Calculated properties

According to GGA-PBEsol, the (100) surface of Al6P5Sb (C2) (11.8 Å film) has an ionization potential of 5.32 eV.